Calculated properties

According to PET-OMat-S (machine-learned potential), LaNiSnH2 in No. 194 has an atomic volume of 14.8 Å^3/atom. According to DFT-PBE, Pt10AuAlP2 in No. 47 (+1.5% biaxial strain in the (001) plane) has a largest Au–ligand distance in the first coordination shell of 2.906 Å and a (001) out-of-plane strain of -2.065 %. According to DFT-r2SCAN, PbGe3 in No. 186 (on the lattice of SnGe3) has an average DOS within approximately ±0.2 eV of the Fermi level of 0.112 states/eV per atom. At the DFT (LDA) level, Ruddlesden-Popper Sr2HfO4 (at 4 GPa) shows a B0 of 164 GPa. At the optB88-vdW level, Ir2ZnSi2 in P-3m1 (+1% biaxial strain in the (0001) plane) shows an average DOS within approximately ±0.2 eV of the Fermi level of 0.317 states/eV per atom. According to DFT-PBEsol, Sr2SbNbO6 in No. 123 has an atomic volume of 14.6 Å^3/atom. At the HSE06@PBE level, RbTlBi2O4 in C2 (+1% uniaxial strain along [100]) shows a theoretical minimum direct band gap of 3.213 eV. According to r²SCAN+rVV10, ordered W0.5Mo0.5STe in No. 187 (at 6 GPa) has an atomic volume of 19.6 Å^3/atom.